{"compound": "Mg_Ga defect near the interface of SiO2 with the polar faces of GaN", "system": "at a depth of 3.5 Å in GaN, measured from interface 1 between its Ga face (0001) and SiO2", "method": "r2SCAN meta-GGA", "remark": "one site in one model; shallow levels aren't counted", "stable charge across the gap of GaN [e]": -1}
{"compound": "interstitial H near the HfO2/GaN(0001) interface", "system": "1.1 Å into the amorphous HfO2 from interface 1, the Ga face, (0001), of GaN against HfO2, bonded to 1 O at charge +1, bonded to 1 Ga + 1 Hf at charge -1", "method": "HSE06 hybrid DFT", "remark": "one site in one model; shallow levels aren't counted", "stable charge across the gap of GaN [e]": 1}
{"compound": "S-substituted N dangling bond (two Si and one Ga back-bond) near the interface of Si3N4 grown on the polar faces of GaN", "system": "interface 1, GaN (0001) (Ga face)/amorphous Si3N4, d = 1.3 Å into the Si3N4", "method": "HISS", "remark": "one site in one model; shallow levels aren't counted", "stable charge across the gap of GaN [e]": 0.00}